Within HISS, neutral P_{Ga} (site 2 of 2) in rhombohedral In₂GaP₃ (space group #146) (supercell size: 24 atoms) is found to have a calculated widest gap near the Fermi level of 0.765 eV and a calculated gap between filled and empty levels of 0.765 eV.
Si substituting for As (next to 3 B and 1 In) in InB5P3As3 (space group Cm) (1 in 9) was studied in HISS, where its density of states within about 0.4 eV of the Fermi level equals 0.025 states/eV per atom.
Within DFT-LDA, P_{Se} (site 2 of 3) in monoclinic Mg₂Pb₅S₄Se₃ (space group #8) (1 out of 9) (remark: doubtful: it includes the strain energy of another functional's geometry) is found to have a substitution energy of 2.14 eV.
Within GGA-PBEsol, Cr_{Fe} in cubic Fe₃Ga (space group #223) (1 out of 24) (remark: doubtful) is found to have a substitution energy of 0.27 eV.
The (11-20) facet of rhombohedral Ca₂Mg₂Cu (space group #166) (7.8 Å thin film) was studied in GGA-PBEsol, where its density of states within about 0.2 eV of the Fermi level equals 0.836 states/eV per atom.
The (100) facet of tetragonal CaRhCoP₂ (space group #119) (7.8 Å thin film) was studied in HSE, where its density of states within about 0.2 eV of the Fermi level equals 0.260 states/eV per atom, its spin polarisation near the Fermi level equals -2.87 % and its largest spin moment on one atom equals 1.040 μB.
Within BEEF-vdW, the (101) surface of Ir4CoAl5 (space group P4/mmm) (11.6 Å film) (remark: doubtful: the cells may be in different spin or electronic states, so their differences needn't come from the stated change) is found to have a net magnetic moment of 0.01 μB per atom.
Within MS-B86bl, the (10-11) facet of rhombohedral Fe₃SnGe (space group #166) (17.0 Å thin film) (remark: doubtful: it includes the strain energy of another functional's geometry) is found to have a surface energy of 1.35 J/m².
Within r²SCAN, the (001) facet of tetragonal protactinium tetrachloride (PaCl₄) (space group #141) (13.1 Å thin film) is found to have an electron affinity of 4.87 eV.
Within BEEF-vdW, neutral Bᵢ in tetragonal VCoPt₁₄ (space group #123) (supercell size: 32 atoms, reference: pure elements) (remark: doubtful: it includes the strain energy of another functional's geometry) is found to have a formation energy of 0.29 eV.
Within r²SCAN, orthorhombic Cs₂CaI₃Cl (space group #71) (remark: doubtful) is found to have a hole mass (harmonic mean over directions) of 1.597 m_e.
cubic Ca₂RuAlO₆ (space group #225) was studied in GGA-PBEsol (remark: not the ground state; doubtful), where its bulk modulus equals 181 GPa.
O_{N} (site 2 of 8) in rhombohedral ScInN₂ (space group #160) (1 out of 24) was studied in r²SCAN, where its calculated widest gap near the Fermi level equals 1.181 eV and its calculated gap between filled and empty levels equals 0.000 eV.
Within r²SCAN, the (10-10) facet of rhombohedral W₆Ag (space group #148) (3.4 Å thin film) is found to have a density of states within about 0.2 eV of the Fermi level of 0.940 states/eV per atom.
Within HSE, the (11-20) facet of trigonal Ag₅Cu (space group #164) (8.5 Å thin film) (remark: doubtful) is found to have a density of states within about 0.2 eV of the Fermi level of 0.176 states/eV per atom.
Within SevenNet-0 (machine-learned potential), the (110) facet of tetragonal TaMo₂ (space group #123) (6.7 Å thin film) is found to have a surface energy of 2.46 J/m².
Within PET-OMat-S (machine-learned potential), neutral V_{S} in a sheet of Hf₂SnS₆ (supercell size: 36 atoms, reference: pure elements) is found to have a formation energy of 1.25 eV.
Within optB88-vdW, neutral V_{Ru} in tetragonal Nb₃Ru (space group #123) (supercell size: 32 atoms) is found to have a density of states within about 0.4 eV of the Fermi level of 0.740 states/eV per atom.
Within r²SCAN, C_{N} in rhombohedral Ba₆PdN (space group #148) (1 out of 4) is found to have a lattice constant a of 7.587 Å, a lattice constant c of 21.68 Å, a mean distance from the doped site to its 6 nearest neighbours of 2.884 Å and a change in volume per atom of 1.097 %.
Within HSE, CoO8Cl2 (space group R-3) is found to have a net magnetic moment of 0.27 μB per atom.
tetragonal Y₃Rh₂In (space group #123) was studied in GGA-PBEsol, where its density of states within about 0.2 eV of the Fermi level equals 0.567 states/eV per atom.
Within r2SCAN+rVV10, the (0001) facet of hexagonal VRh₃ (space group #194) (8.5 Å thin film) is found to have a surface energy of 2.89 J/m².
monoclinic La₅Ga₂ (space group #15) was studied in GGA-PBEsol, where its volume equals 28.9 Å³ per atom.
Pd substituting for Ir in IrTe6Br3 (space group R-3c) (1 in 4) was studied in HSE, where its calculated widest gap near the Fermi level equals 1.267 eV and its calculated gap between filled and empty levels equals 0.000 eV.
The (11-20) facet of rhombohedral RbAgF₂ (space group #166) (12.3 Å thin film) was studied in HSEsol+SOC, where its calculated band gap equals 4.06 eV.
Within GGA-PBEsol, Zn_{Co} (site 3 of 7) in trigonal FeCo₇Ni₂ (space group #156) (3.57% Zn doping) is found to have a lattice constant a of 2.461 Å, a lattice constant c of 20.02 Å, a mean distance from the doped site to its 12 nearest neighbours of 2.475 Å and a change in volume per atom of 0.690 %.
Within r2SCAN+D3(BJ), a freestanding sheet of monoclinic PtS₂Cl₂ (space group #12) (number of layers: 1) is found to have a cleavage energy of 0.29 J/m².
In substituting for Ge in Ti5Ge3 (space group P-31m) (1 in 18) was studied in GGA-PBEsol, where its substitution energy equals 2.01 eV.
Nb_{Zr} in orthorhombic HfZr₂TiSi₈ (space group #38) (1 out of 8) was studied in GGA-PBEsol, where its substitution energy equals 0.84 eV.
Within MACE-MPA-0 (machine-learned potential), hexagonal MgLaRu (space group #189) is found to have a shear modulus (Hill average) of 17.78 GPa, a Young's modulus (Hill average) of 49.37 GPa, an elastic constant C11 of 86.11 GPa, an elastic constant C12 of 69.05 GPa, an elastic constant C13 of 62.33 GPa and an elastic constant C33 of 103.4 GPa.
As_{S} (site 1 of 4) in monoclinic In₃GaSe₂S₂ (space group #6) (1 out of 8) was studied in r2SCAN+D3(BJ), where its substitution energy equals 1.87 eV.
The (010) facet of orthorhombic Hg₃SeTe₂ (space group #44) (20.3 Å thin film) was studied in DFT-LDA (remark: doubtful: it includes the strain energy of another functional's geometry), where its surface energy equals 0.31 J/m².